Computed values

* monoclinic Ge1 Te6 Ti1 in C2/m: r2SCAN+rVV10 and r2SCAN frequency of the strongest IR mode 64 cm⁻¹, intensity of the strongest infrared line 436 km/mol, sum of IR intensities 2339 km/mol, frequency of the highest polar LO mode 292 cm⁻¹
* monoclinic CsSnCl3: r2SCAN+rVV10 and r2SCAN frequency of the strongest IR mode 163 cm⁻¹, intensity of the strongest infrared line 329 km/mol, sum of IR intensities 915 km/mol, frequency of the highest polar LO mode 287 cm⁻¹
* alpha-AgCuPO4: r2SCAN and HSE06 frequency of the strongest IR mode 1020 cm⁻¹, intensity of the strongest infrared line 698 km/mol, sum of IR intensities 4573 km/mol, frequency of the highest polar LO mode 1122 cm⁻¹
* triclinic O10 U1 V3 in P-1: r2SCAN+U and PBEsol+U frequency of the strongest IR mode 226 cm⁻¹, intensity of the strongest infrared line 3992 km/mol, sum of IR intensities 28971 km/mol, frequency of the highest polar LO mode 1006 cm⁻¹
* orthorhombic P1 Rh1 S1 in Pca21: r2SCAN frequency of the strongest IR mode 382 cm⁻¹, intensity of the strongest infrared line 210 km/mol, sum of IR intensities 1007 km/mol, frequency of the highest polar LO mode 483 cm⁻¹
* orthorhombic B1 K1 Li2 O3 in Pnma: r2SCAN frequency of the strongest IR mode 1296 cm⁻¹, intensity of the strongest infrared line 994 km/mol, sum of IR intensities 3516 km/mol, frequency of the highest polar LO mode 1396 cm⁻¹
* monoclinic As2 O12 S3 in P21/c: r2SCAN+rVV10 and r2SCAN frequency of the strongest IR mode 809 cm⁻¹, intensity of the strongest infrared line 2994 km/mol, sum of IR intensities 12263 km/mol, frequency of the highest polar LO mode 1397 cm⁻¹
* monoclinic Cl3 Er1 in C2/m: r2SCAN+rVV10 and r2SCAN frequency of the strongest IR mode 208 cm⁻¹, intensity of the strongest infrared line 190 km/mol, sum of IR intensities 594 km/mol, frequency of the highest polar LO mode 281 cm⁻¹
* monoclinic Ca3 Cu2 O6 Sr1 in Cm: r2SCAN and HSE06 frequency of the strongest IR mode 631 cm⁻¹, intensity of the strongest infrared line 983 km/mol, sum of IR intensities 7018 km/mol, frequency of the highest polar LO mode 705 cm⁻¹
* orthorhombic F6 Fe1 Zr1 in Immm: r2SCAN+U and HSE06 frequency of the strongest IR mode 497 cm⁻¹, intensity of the strongest infrared line 804 km/mol, sum of IR intensities 3065 km/mol, frequency of the highest polar LO mode 650 cm⁻¹
* monoclinic S3 Si1 Y1 in P21/c: r2SCAN frequency of the strongest IR mode 530 cm⁻¹, intensity of the strongest infrared line 335 km/mol, sum of IR intensities 2264 km/mol, frequency of the highest polar LO mode 583 cm⁻¹
* trigonal Ba3 Co1 O9 Ta2 in P-3m1: r2SCAN+U and HSE06 frequency of the strongest IR mode 213 cm⁻¹, intensity of the strongest infrared line 6353 km/mol, sum of IR intensities 16756 km/mol, frequency of the highest polar LO mode 813 cm⁻¹